gaseous CF2=CFCH=CH2 (name: 1,1,2-trifluoro-1,3-butadiene) was studied in binary-encounter-Bethe (BEB) theory on Hartree-Fock orbitals with an ωB97M-V threshold (remark: not checked against measurements), where its total EI cross section (10 eV) equals 0.125 Å², its total EI cross section (12 eV) equals 0.418 Å², its total EI cross section (15 eV) equals 0.985 Å², its total EI cross section (20 eV) equals 2.26 Å², its total EI cross section (30 eV) equals 5.23 Å² and its total EI cross section (50 eV) equals 8.50 Å².
Within binary-encounter-Bethe (BEB) theory on Hartree-Fock orbitals with an ωB97M-V threshold, gaseous GaH3(thf) (name: trihydrido(tetrahydrofuran)gallium) (remark: not checked against measurements) is found to have a total EI cross section (10 eV) of 0.0331 Å², a total EI cross section (12 eV) of 0.729 Å², a total EI cross section (15 eV) of 2.06 Å², a total EI cross section (20 eV) of 5.11 Å², a total EI cross section (30 eV) of 9.89 Å² and a total EI cross section (50 eV) of 14.1 Å².
Within binary-encounter-Bethe (BEB) theory on Hartree-Fock orbitals with an ωB97M-V threshold, gaseous Se(vinyl)2 (name: divinylselenium) (remark: not checked against measurements) is found to have a total EI cross section (10 eV) of 0.525 Å², a total EI cross section (12 eV) of 1.23 Å², a total EI cross section (15 eV) of 2.97 Å², a total EI cross section (20 eV) of 5.84 Å², a total EI cross section (30 eV) of 9.98 Å² and a total EI cross section (50 eV) of 13.2 Å².
Within binary-encounter-Bethe (BEB) theory on Hartree-Fock orbitals with an ωB97M-V threshold, gaseous Se(NEtMe)(OH) (name: (ethylmethylamido)(hydroxo)selenium) (remark: not checked against measurements) is found to have a total EI cross section (10 eV) of 0.342 Å², a total EI cross section (12 eV) of 0.977 Å², a total EI cross section (15 eV) of 2.27 Å², a total EI cross section (20 eV) of 5.46 Å², a total EI cross section (30 eV) of 10.4 Å² and a total EI cross section (50 eV) of 14.6 Å².
gaseous MoCl5(NHtBu) (name: (tert-butylamido)pentachloromolybdenum) was studied in binary-encounter-Bethe (BEB) theory on Hartree-Fock orbitals with an ωB97M-V threshold (remark: not checked against measurements; Hartree-Fock's electronic state may differ from DFT's), where its total EI cross section (10 eV) equals 0.00433 Å², its total EI cross section (12 eV) equals 0.369 Å², its total EI cross section (15 eV) equals 2.97 Å², its total EI cross section (20 eV) equals 9.96 Å², its total EI cross section (30 eV) equals 20.1 Å² and its total EI cross section (50 eV) equals 28.8 Å².
Within binary-encounter-Bethe (BEB) theory on Hartree-Fock orbitals with an ωB97M-V threshold, gaseous GeMe3(OPh) (name: trimethyl(phenoxy)germane) (remark: not checked against measurements) is found to have a total EI cross section (10 eV) of 0.537 Å², a total EI cross section (12 eV) of 1.43 Å², a total EI cross section (15 eV) of 3.44 Å², a total EI cross section (20 eV) of 8.78 Å², a total EI cross section (30 eV) of 16.9 Å² and a total EI cross section (50 eV) of 23.8 Å².
Within binary-encounter-Bethe (BEB) theory on Hartree-Fock orbitals with an ωB97M-V threshold, gaseous SiMe3(OiPr) (name: isopropoxytrimethylsilane) (remark: not checked against measurements) is found to have a total EI cross section (10 eV) of 0.0523 Å², a total EI cross section (12 eV) of 0.351 Å², a total EI cross section (15 eV) of 1.64 Å², a total EI cross section (20 eV) of 6.30 Å², a total EI cross section (30 eV) of 13.3 Å² and a total EI cross section (50 eV) of 19.4 Å².
gaseous MnBr(CO)4 (name: bromotetracarbonylmanganese) was studied in binary-encounter-Bethe (BEB) theory on Hartree-Fock orbitals with an ωB97M-V threshold (remark: not checked against measurements; its ionization threshold is unsure; Hartree-Fock's electronic state may differ from DFT's), where its total EI cross section (10 eV) equals 0.185 Å², its total EI cross section (12 eV) equals 0.856 Å², its total EI cross section (15 eV) equals 2.21 Å², its total EI cross section (20 eV) equals 4.52 Å², its total EI cross section (30 eV) equals 9.49 Å² and its total EI cross section (50 eV) equals 14.4 Å².
Within binary-encounter-Bethe (BEB) theory on Hartree-Fock orbitals with an ωB97M-V threshold, gaseous AlCl(NMe2)2 (name: chlorobis(dimethylamido)aluminium) (remark: not checked against measurements) is found to have a total EI cross section (10 eV) of 0.330 Å², a total EI cross section (12 eV) of 0.936 Å², a total EI cross section (15 eV) of 2.68 Å², a total EI cross section (20 eV) of 7.21 Å², a total EI cross section (30 eV) of 14.0 Å² and a total EI cross section (50 eV) of 19.7 Å².
Within binary-encounter-Bethe (BEB) theory on Hartree-Fock orbitals with an ωB97M-V threshold, gaseous GaH3(SMe2) (name: (dimethyl sulfide)trihydridogallium) (remark: not checked against measurements) is found to have a total EI cross section (10 eV) of 0.0237 Å², a total EI cross section (12 eV) of 0.729 Å², a total EI cross section (15 eV) of 2.21 Å², a total EI cross section (20 eV) of 5.16 Å², a total EI cross section (30 eV) of 9.40 Å² and a total EI cross section (50 eV) of 12.7 Å².
gaseous SiMe3(NHtBu) (name: (tert-butylamino)trimethylsilane) was studied in binary-encounter-Bethe (BEB) theory on Hartree-Fock orbitals with an ωB97M-V threshold (remark: not checked against measurements), where its total EI cross section (10 eV) equals 0.293 Å², its total EI cross section (12 eV) equals 0.705 Å², its total EI cross section (15 eV) equals 2.45 Å², its total EI cross section (20 eV) equals 8.02 Å², its total EI cross section (30 eV) equals 16.2 Å² and its total EI cross section (50 eV) equals 23.1 Å².
Within binary-encounter-Bethe (BEB) theory on Hartree-Fock orbitals with an ωB97M-V threshold, gaseous Fe(OAc)2 (name: bis(acetato)iron) (remark: not checked against measurements; Hartree-Fock's electronic state may differ from DFT's) is found to have a total EI cross section (10 eV) of 0.0328 Å², a total EI cross section (12 eV) of 0.0908 Å², a total EI cross section (15 eV) of 0.770 Å², a total EI cross section (20 eV) of 3.39 Å², a total EI cross section (30 eV) of 8.45 Å² and a total EI cross section (50 eV) of 13.6 Å².
Within binary-encounter-Bethe (BEB) theory on Hartree-Fock orbitals with an ωB97M-V threshold, gaseous MnH2 (name: manganese dihydride) (remark: not checked against measurements; Hartree-Fock's electronic state may differ from DFT's) is found to have a total EI cross section (10 eV) of 0.0170 Å², a total EI cross section (12 eV) of 0.421 Å², a total EI cross section (15 eV) of 1.29 Å², a total EI cross section (20 eV) of 2.44 Å², a total EI cross section (30 eV) of 3.76 Å² and a total EI cross section (50 eV) of 4.53 Å².
gaseous AsClBr (name: bromochloroarsenic) was studied in binary-encounter-Bethe (BEB) theory on Hartree-Fock orbitals with an ωB97M-V threshold (remark: not checked against measurements), where its total EI cross section (10 eV) equals 0.176 Å², its total EI cross section (12 eV) equals 0.553 Å², its total EI cross section (15 eV) equals 2.10 Å², its total EI cross section (20 eV) equals 4.88 Å², its total EI cross section (30 eV) equals 8.22 Å² and its total EI cross section (50 eV) equals 10.5 Å².
gaseous Me-amd (name: the neutral radical of the N,N'-dimethylacetamidinato ligand) was studied in binary-encounter-Bethe (BEB) theory on Hartree-Fock orbitals with an ωB97M-V threshold (remark: not checked against measurements), where its total EI cross section (10 eV) equals 0.0664 Å², its total EI cross section (12 eV) equals 0.323 Å², its total EI cross section (15 eV) equals 1.22 Å², its total EI cross section (20 eV) equals 3.90 Å², its total EI cross section (30 eV) equals 8.33 Å² and its total EI cross section (50 eV) equals 12.3 Å².
Within binary-encounter-Bethe (BEB) theory on Hartree-Fock orbitals with an ωB97M-V threshold, gaseous HfCl3(NHMe) (name: trichloro(methylamido)hafnium) (remark: not checked against measurements; Hartree-Fock's electronic state may differ from DFT's) is found to have a total EI cross section (10 eV) of 0.0404 Å², a total EI cross section (12 eV) of 0.304 Å², a total EI cross section (15 eV) of 1.85 Å², a total EI cross section (20 eV) of 6.07 Å², a total EI cross section (30 eV) of 11.8 Å² and a total EI cross section (50 eV) of 16.4 Å².